Relaxed structures from a DFT study of RuCl2 adsorbed on Al/Ru-terminated RuAl(110)

They can include metastable forms and reference structures, such as a clean host or a free molecule. Learned potentials proposed many of the starting structures, and made any amorphous part.

A slab (Al32Cl2Ru33, net moment 1.5 μB), relaxed in rev-vdW-DF2 with the first 32 atoms held:
67
Lattice="10.3674 0 0 -3.4558 9.7744 0 0 0 22.5" pbc="T T F"
Ru 0.864 1.222 6
Al 3.456 1.222 6
Ru 6.048 1.222 6
Al 8.639 1.222 6
Al 0 3.665 6
Ru 2.592 3.665 6
Al 5.184 3.665 6
Ru 7.776 3.665 6
Ru -0.864 6.109 6
Al 1.728 6.109 6
Ru 4.32 6.109 6
Al 6.912 6.109 6
Al -1.728 8.553 6
Ru 0.864 8.553 6
Al 3.456 8.553 6
Ru 6.048 8.553 6
Al 0 0 8.116
Ru 2.592 0 8.116
Al 5.184 0 8.116
Ru 7.776 0 8.116
Ru -0.864 2.444 8.116
Al 1.728 2.444 8.116
Ru 4.32 2.444 8.116
Al 6.912 2.444 8.116
Al -1.728 4.887 8.116
Ru 0.864 4.887 8.116
Al 3.456 4.887 8.116
Ru 6.048 4.887 8.116
Ru -2.592 7.331 8.116
Al 0 7.331 8.116
Ru 2.592 7.331 8.116
Al 5.184 7.331 8.116
Ru 0.864 1.222 10.202
Al 3.454 1.223 10.209
Ru 6.047 1.222 10.205
Al 8.641 1.221 10.209
Al 0.001 3.664 10.209
Ru 2.593 3.668 10.21
Al 5.201 3.685 10.235
Ru 7.78 3.663 10.207
Ru -0.864 6.109 10.206
Al 1.74 6.132 10.235
Ru 4.319 6.109 10.226
Al 6.899 6.087 10.235
Al 3.438 8.533 10.235
Al -1.729 8.554 10.209
Ru 0.859 8.556 10.207
Ru 6.046 8.551 10.21
Ru 2.565 0.018 12.301
Al 5.16 0.001 12.313
Ru 7.762 0.03 12.282
Ru -0.838 2.426 12.301
Ru 4.332 2.414 12.282
Al 6.934 2.444 12.313
Al 1.734 2.452 12.335
Al -1.722 4.867 12.313
Ru 0.831 4.889 12.282
Al 3.432 4.856 12.312
Ru -2.56 7.329 12.282
Al -0.008 7.352 12.313
Al 5.206 7.363 12.312
Al 6.904 9.766 12.335
Ru 6.07 4.871 12.463
Ru 2.568 7.348 12.463
Ru 4.319 6.109 14.222
Cl 6.116 4.825 14.885
Cl 2.523 7.394 14.886

A slab (Al32Cl2Ru33), relaxed in rev-vdW-DF2 with the first 32 atoms held:
67
Lattice="10.3674 0 0 -3.4558 9.7744 0 0 0 22.5" pbc="T T F"
Ru 0.864 1.222 6
Al 3.456 1.222 6
Ru 6.048 1.222 6
Al 8.639 1.222 6
Al 0 3.665 6
Ru 2.592 3.665 6
Al 5.184 3.665 6
Ru 7.776 3.665 6
Ru -0.864 6.109 6
Al 1.728 6.109 6
Ru 4.32 6.109 6
Al 6.912 6.109 6
Al -1.728 8.553 6
Ru 0.864 8.553 6
Al 3.456 8.553 6
Ru 6.048 8.553 6
Al 0 0 8.116
Ru 2.592 0 8.116
Al 5.184 0 8.116
Ru 7.776 0 8.116
Ru -0.864 2.444 8.116
Al 1.728 2.444 8.116
Ru 4.32 2.444 8.116
Al 6.912 2.444 8.116
Al -1.728 4.887 8.116
Ru 0.864 4.887 8.116
Al 3.456 4.887 8.116
Ru 6.048 4.887 8.116
Ru -2.592 7.331 8.116
Al 0 7.331 8.116
Ru 2.592 7.331 8.116
Al 5.184 7.331 8.116
Ru 0.878 1.221 10.206
Al 3.467 1.226 10.228
Ru 6.063 1.216 10.216
Al 8.652 1.242 10.209
Al 5.169 3.64 10.177
Al -0.008 3.657 10.195
Ru 2.576 3.665 10.192
Ru 7.757 3.678 10.205
Ru -0.875 6.107 10.223
Al 1.726 6.13 10.236
Ru 4.328 6.089 10.25
Al -1.739 8.536 10.232
Al 3.435 8.542 10.222
Ru 0.859 8.558 10.216
Ru 6.06 8.572 10.194
Al 6.91 6.129 10.256
Al 5.137 7.5 12.211
Al 10.358 0.018 12.315
Ru 7.734 0.083 12.282
Al 1.792 2.418 12.344
Ru -0.819 2.457 12.308
Ru 4.364 2.481 12.309
Al 6.958 2.483 12.347
Ru 0.826 4.839 12.283
Al 3.387 4.862 12.309
Al 8.618 4.862 12.294
Al -0.001 7.307 12.316
Ru -0.874 9.752 12.296
Al 5.149 0.012 12.353
Ru 5.982 4.844 12.404
Ru 2.553 7.348 12.388
Ru 7.74 7.324 12.478
Ru 5.782 6.288 14.196
Cl 3.488 6.489 14.625
Cl 7.952 6.713 14.839

A slab (Al32Cl2Ru33), relaxed in rev-vdW-DF2 with the first 32 atoms held:
67
Lattice="10.3674 0 0 -3.4558 9.7744 0 0 0 22.5" pbc="T T F"
Ru 0.864 1.222 6
Al 3.456 1.222 6
Ru 6.048 1.222 6
Al 8.639 1.222 6
Al 0 3.665 6
Ru 2.592 3.665 6
Al 5.184 3.665 6
Ru 7.776 3.665 6
Ru -0.864 6.109 6
Al 1.728 6.109 6
Ru 4.32 6.109 6
Al 6.912 6.109 6
Al -1.728 8.553 6
Ru 0.864 8.553 6
Al 3.456 8.553 6
Ru 6.048 8.553 6
Al 0 0 8.116
Ru 2.592 0 8.116
Al 5.184 0 8.116
Ru 7.776 0 8.116
Ru -0.864 2.444 8.116
Al 1.728 2.444 8.116
Ru 4.32 2.444 8.116
Al 6.912 2.444 8.116
Al -1.728 4.887 8.116
Ru 0.864 4.887 8.116
Al 3.456 4.887 8.116
Ru 6.048 4.887 8.116
Ru -2.592 7.331 8.116
Al 0 7.331 8.116
Ru 2.592 7.331 8.116
Al 5.184 7.331 8.116
Ru 0.857 1.223 10.203
Ru 6.046 1.227 10.2
Al 8.637 1.22 10.206
Al 0.008 3.679 10.226
Ru 2.592 3.665 10.194
Al 5.177 3.653 10.226
Ru 7.776 3.665 10.216
Ru -0.862 6.104 10.2
Ru 4.326 6.109 10.203
Al 6.914 6.109 10.207
Al 3.457 8.532 10.221
Al -1.729 8.574 10.22
Ru 0.864 8.553 10.21
Ru 6.048 8.552 10.212
Al 3.443 1.217 10.26
Al 1.741 6.114 10.26
Al 0.026 0.041 12.332
Al 6.88 2.417 12.349
Al 1.651 2.496 12.271
Ru 9.454 2.464 12.291
Al 3.532 4.835 12.271
Al -1.698 4.915 12.349
Ru 6.096 4.866 12.292
Al 5.159 7.29 12.333
Al -0.121 7.359 12.252
Ru 7.717 7.355 12.289
Al 1.85 9.746 12.253
Ru 4.379 9.751 12.288
Ru 4.276 2.412 12.38
Ru 0.908 4.919 12.379
Ru 2.589 0.043 12.456
Ru 2.594 7.288 12.459
Ru 0.864 8.552 14.146
Cl 3.52 0.966 14.473
Cl 1.668 6.363 14.477

A slab (Al32Cl2Ru33), relaxed in rev-vdW-DF2 with the first 32 atoms held:
67
Lattice="10.3674 0 0 -3.4558 9.7744 0 0 0 22.5" pbc="T T F"
Ru 0.864 1.222 6
Al 3.456 1.222 6
Ru 6.048 1.222 6
Al 8.639 1.222 6
Al 0 3.665 6
Ru 2.592 3.665 6
Al 5.184 3.665 6
Ru 7.776 3.665 6
Ru -0.864 6.109 6
Al 1.728 6.109 6
Ru 4.32 6.109 6
Al 6.912 6.109 6
Al -1.728 8.553 6
Ru 0.864 8.553 6
Al 3.456 8.553 6
Ru 6.048 8.553 6
Al 0 0 8.116
Ru 2.592 0 8.116
Al 5.184 0 8.116
Ru 7.776 0 8.116
Ru -0.864 2.444 8.116
Al 1.728 2.444 8.116
Ru 4.32 2.444 8.116
Al 6.912 2.444 8.116
Al -1.728 4.887 8.116
Ru 0.864 4.887 8.116
Al 3.456 4.887 8.116
Ru 6.048 4.887 8.116
Ru -2.592 7.331 8.116
Al 0 7.331 8.116
Ru 2.592 7.331 8.116
Al 5.184 7.331 8.116
Ru 0.857 1.221 10.203
Ru 6.046 1.228 10.2
Al 8.637 1.221 10.205
Al 0.008 3.678 10.226
Ru 2.592 3.665 10.195
Al 5.177 3.654 10.227
Ru 7.776 3.665 10.216
Ru -0.862 6.103 10.2
Ru 4.326 6.109 10.203
Al 6.914 6.109 10.205
Al 3.457 8.533 10.221
Al -1.729 8.573 10.22
Ru 0.864 8.553 10.211
Ru 6.048 8.552 10.212
Al 3.443 1.217 10.26
Al 1.741 6.114 10.259
Al 0.028 0.038 12.332
Al 6.877 2.42 12.348
Al 1.649 2.495 12.271
Ru 9.453 2.461 12.292
Al 3.534 4.835 12.271
Al -1.694 4.912 12.349
Ru 6.098 4.871 12.292
Al 5.156 7.294 12.332
Al -0.123 7.358 12.252
Ru 7.717 7.351 12.288
Al 1.85 9.748 12.253
Ru 4.379 9.755 12.288
Ru 4.272 2.411 12.379
Ru 0.91 4.919 12.377
Ru 2.591 0.044 12.459
Ru 2.593 7.288 12.457
Ru 0.863 8.552 14.145
Cl 3.524 0.969 14.476
Cl 1.661 6.363 14.474

A slab (Al32Cl2Ru33), relaxed in rev-vdW-DF2 with the first 32 atoms held:
67
Lattice="10.3674 0 0 -3.4558 9.7744 0 0 0 22.5" pbc="T T F"
Ru 0.864 1.222 6
Al 3.456 1.222 6
Ru 6.048 1.222 6
Al 8.639 1.222 6
Al 0 3.665 6
Ru 2.592 3.665 6
Al 5.184 3.665 6
Ru 7.776 3.665 6
Ru -0.864 6.109 6
Al 1.728 6.109 6
Ru 4.32 6.109 6
Al 6.912 6.109 6
Al -1.728 8.553 6
Ru 0.864 8.553 6
Al 3.456 8.553 6
Ru 6.048 8.553 6
Al 0 0 8.116
Ru 2.592 0 8.116
Al 5.184 0 8.116
Ru 7.776 0 8.116
Ru -0.864 2.444 8.116
Al 1.728 2.444 8.116
Ru 4.32 2.444 8.116
Al 6.912 2.444 8.116
Al -1.728 4.887 8.116
Ru 0.864 4.887 8.116
Al 3.456 4.887 8.116
Ru 6.048 4.887 8.116
Ru -2.592 7.331 8.116
Al 0 7.331 8.116
Ru 2.592 7.331 8.116
Al 5.184 7.331 8.116
Ru 0.872 1.202 10.248
Ru 6.036 1.219 10.223
Al 8.638 1.242 10.236
Al 5.172 3.648 10.231
Al -0.021 3.654 10.222
Ru 2.604 3.685 10.194
Ru 7.77 3.67 10.215
Ru -0.847 6.102 10.216
Al 1.742 6.13 10.209
Ru 4.335 6.107 10.205
Al 6.923 6.113 10.229
Al -1.743 8.527 10.178
Al 3.448 8.543 10.194
Ru 0.845 8.565 10.204
Ru 6.032 8.553 10.193
Al 3.454 1.242 10.256
Al 1.68 2.613 12.21
Al 6.911 2.42 12.316
Al 3.444 4.907 12.314
Ru 6.035 4.864 12.295
Ru 0.819 4.971 12.281
Ru 2.638 7.346 12.309
Al 5.248 7.304 12.343
Ru -2.547 7.368 12.31
Al 0.047 7.373 12.348
Ru 4.281 9.724 12.282
Al 6.843 9.75 12.31
Al 1.704 9.75 12.293
Ru 9.465 2.46 12.39
Al 8.601 4.899 12.354
Ru -0.931 9.733 12.405
Ru 4.286 2.439 12.478
Ru 2.326 1.404 14.197
Cl 0.035 1.608 14.626
Cl 4.498 1.825 14.838
